Compound, Case, Functional, Remark, Result
"wurtzite Al0.75Sc0.25N doped with Hf (12.5% of cation sites), charge-compensated by cation vacancies (4.17% of cation sites)", "zero stress, one Al28Sc12Hf6N48 special quasirandom structure (SQS)", r2SCAN+rVV10, -, effective coordination number of Al 4.0; mean bond length around Al 1.905 Å; effective coordination number of Hf 4.4; mean bond length around Hf 2.087 Å; effective coordination number of Sc 4.1; mean bond length around Sc 2.096 Å
a-In–Ga–Zn–O with cation ratio In:Ga:Zn = 2:1:2, "O atom (neighbours Ga at 1.79 Å (which has 4 O), Ga at 1.88 Å (3 O), Zn at 2.03 Å (6 O); 2.68 Å from the defect) at an O vacancy (charge 0; the missing O was bonded to 1 In and 2 Ga; nearest metals Ga at 1.2 Å, In at 1.9 Å, Ga at 2.1 Å, Ga at 3.3 Å and Zn at 3.4 Å)", LAK ΔSCF on r2SCAN geometries, not checked against measurements; a learned potential made the glass; it may ionize in a larger cell, O 1s binding energy relative to the average for oxygen in the defect-free film 0.05 eV